Calculations on TaMn2Ga in P4/mmm with GAM yield a density of electronic states g(E) within roughly 0.4 eV on either side of the Fermi level of 0.820 states/eV per atom, a spin polarization around the Fermi energy of 5.44 % and a largest on-site spin moment of 2.297 μB.